r2SCAN+rVV10//rev-vdW-DF2 run on reaction RuO(dmbd)* → RuO* + dmbd* on Ru(10-15), dmbd: 2,3-dimethylbutadiene (remark: this method puts whole depositions too far uphill) finished: ΔE of reaction with adsorbates at infinite separation = -0.62 eV